Calculated properties

Compound  Symmetry  System  Method  Remark  Result
Nb2MnPt9  P4/mmm, #123  -  PET-OMat-S (machine-learned potential)  -  arithmetic mean of the Voigt and Reuss shear moduli 90.37 GPa; E_VRH 239.0 GPa; single-crystal elastic constant C11 316.7 GPa; single-crystal elastic constant C12 180.7 GPa; single-crystal elastic constant C13 179.1 GPa; single-crystal elastic constant C33 304.2 GPa
Hf4SiC3  P63/mmc  -  DFT-r2SCAN  -  enthalpy of formation -1.06 eV/atom
MgRh6Ni  C2/m  -  DFT-r2SCAN  doubtful: the average over energy may be far from the value at the Fermi level itself, and can even change the other way  density of states within about 0.2 eV of the Fermi energy 0.940 states/eV per atom
MnCo  Pm-3m  -  GW (G₀W₀@PBEsol)  -  computed band gap 0.00 eV
VMoSi  Pnma  -  DFT-r2SCAN  -  enthalpy of formation -0.32 eV/atom
C14H14Br2N2OZn  P-1, #2  -  r²SCAN+D3(BJ)-ATM  doubtful  average electron effective mass 6.22 m₀
In4GaScP6  Pmm2, #25  -  DFT-HSE06  -  computed band gap 1.84 eV
MgAg2ZrSe4  I-4, #82  +3.6% biaxial strain in the (001) plane, other dimensions held  rMS-RPBEl  doubtful  average electron effective mass 0.70 m₀
InGa2NAsP  Pm, #6  Pm order with 56% unlike pairs  rMS-RPBEl  doubtful: it includes the strain energy of another functional's geometry  enthalpy of formation -0.13 eV/atom
ScSeCl  Pmmn, #59  -  HSE06+D3  -  atomic volume 25.4 Å³/atom
chromium(II) oxide  P42/mmc, #131  -  DFT-PBEsol  not the ground state  density of states within about 0.2 eV of the Fermi energy 0.580 states/eV per atom; average Fermi velocity 2.820 10⁵ m/s; spin polarization near the Fermi level 40.89 %; largest atomic spin magnetic moment 2.405 Bohr magnetons
Hf4Fe3Rh  P4/mmm  -  DFT-r2SCAN  -  enthalpy of formation -0.34 eV/atom
SmMnGa  P4/nmm, #129  -  MACE-MPA-0 (machine-learned potential)  -  arithmetic mean of the Voigt and Reuss shear moduli 24.23 GPa; E_VRH 62.48 GPa; single-crystal elastic constant C11 73.11 GPa; single-crystal elastic constant C12 26.94 GPa; single-crystal elastic constant C13 43.42 GPa; single-crystal elastic constant C33 77.01 GPa
Fe4CoNi3  P4/mmm, #123  -  DFT-r2SCAN  -  density of states within about 0.2 eV of the Fermi energy 0.670 states/eV per atom; spin polarization near the Fermi level -61.29 %; largest atomic spin magnetic moment 2.957 Bohr magnetons
Cd4HgS2Te3  Cm, #8  -  DFT-r2SCAN  -  atomic volume 31.1 Å³/atom
CaLu2O4  Fd-3m, #227  -  DFT-PBEsol  -  average electron effective mass 0.39 m₀